First-principles data

r²SCAN + spin-orbit coupling predicts that holes in monoclinic InSe (C2/m) has a peak relaxation-time-normalized power factor at 300 K of 9.0 ×10¹⁰ W/(m K² s), a peak relaxation-time-normalized power factor at 600 K of 26 ×10¹⁰ W/(m K² s) and a peak relaxation-time-normalized power factor at 900 K of 44 ×10¹⁰ W/(m K² s).

DFT-r2SCAN gives zircon-type EuO4V a one-dimensional rms displacement of Eu atoms at 0 K of 0.032 Å, a one-dimensional rms displacement of V atoms at 0 K of 0.037 Å and a one-dimensional rms displacement of O atoms at 0 K of 0.062 Å.